First-principles data

Calculations on positive charge carriers (holes) in copper magnesium tin selenide (Cu2MgSnSe4) (P-42m, #111) with HSE06 with spin–orbit coupling yield a maximum PF/τ at 300 K of 11 ×10¹⁰ W/(m K² s), a maximum PF/τ at 600 K of 37 ×10¹⁰ W/(m K² s) and a maximum PF/τ at 900 K of 67 ×10¹⁰ W/(m K² s).

With HSE06 with spin–orbit coupling, we obtain for electrons in the conduction band of barium zinc oxide (Ba2ZnO3) (C2/c, #15) a peak τ-scaled power factor σS²/τ at 900 K under the constraint abs(S) ≥ 100 μV K⁻¹ of 26 ×10¹⁰ W/(m K² s).

Calculations on electrons in the conduction band of copper beryllium gallium sulfide (CuBe2GaS4) (I-42m, #121) with HSE06 with spin–orbit coupling yield a maximum PF/τ at 300 K of 12 ×10¹⁰ W/(m K² s), a maximum PF/τ at 600 K of 35 ×10¹⁰ W/(m K² s) and a maximum PF/τ at 900 K of 64 ×10¹⁰ W/(m K² s).

Calculations on electrons in the conduction band of 2H delafossite CuAlO2 with HSE06 with spin–orbit coupling yield a maximum PF/τ at 600 K of 36 ×10¹⁰ W/(m K² s).

With r2SCAN with spin–orbit coupling, we obtain for positive charge carriers (holes) in WMo3Se4S4 (P3m1, #156) (remark: The undoped crystal's own electrons and holes change the coefficient by 10 μV/K or more up to 10¹⁸ per cm³ at 600 K and up to 10¹⁹ at 900 K, and the second set's often at heavier doping and lower temperature too. Those values hang on the gap, and on giving electrons and holes the same relaxation time. r2SCAN usually makes a gap too narrow. HSE06 gives these bands a gap of 0.90 eV) a maximum PF/τ at 300 K of 5.5 ×10¹⁰ W/(m K² s), a maximum PF/τ at 600 K of 15 ×10¹⁰ W/(m K² s) and a maximum PF/τ at 900 K of 30 ×10¹⁰ W/(m K² s).

With HSE06 with spin–orbit coupling, we obtain for positive charge carriers (holes) in GeSiO4 (P3_121, #152) (remark: The holes are so heavy that they may hop rather than move in bands, which the calculation assumes) a maximum PF/τ at 300 K of 13 ×10¹⁰ W/(m K² s) and a maximum PF/τ at 600 K of 14 ×10¹⁰ W/(m K² s).

Calculations on holes in CuCoZrS4 (Imma) with HSE06 with spin–orbit coupling yield a maximum PF/τ at 300 K of 12 ×10¹⁰ W/(m K² s), a maximum PF/τ at 600 K of 32 ×10¹⁰ W/(m K² s) and a maximum PF/τ at 900 K of 53 ×10¹⁰ W/(m K² s).

With HSE06 with spin–orbit coupling, we obtain for holes in Cu2HgSiSe4 (I-42m) a peak τ-scaled power factor σS²/τ at 300 K under the constraint abs(S) ≥ 100 μV K⁻¹ of 8.5 ×10¹⁰ W/(m K² s).